DFT results

According to HSE12s, orthorhombic Ba₂TaVN₆ (Amm2) has a hole effective mass m_h* harmonically averaged over directions of 0.593 m0 and a highest Gamma-point phonon wavenumber of the calculated cell of 1261 cm-1.